{"compound": "reaction Ru(dmpd)* + H* → Ru* + Hdmpd* on Ru(10-15)", "system": "Hdmpd: 2,4-dimethyl-1,3-pentadiene, dmpd: 2,4-dimethylpentadienyl", "method": "optB88-vdW//rev-vdW-DF2", "remark": "this method puts whole depositions too far uphill", "energy change of the surface reaction, each species adsorbed on its own [eV]": 0.33}
{"compound": "the reaction CHCN* → CH* + CN* on Mo(110)", "method": "RPBE//rev-vdW-DF2", "remark": "not checked against measurements", "energy change of the surface reaction, each species adsorbed on its own [eV]": -0.98}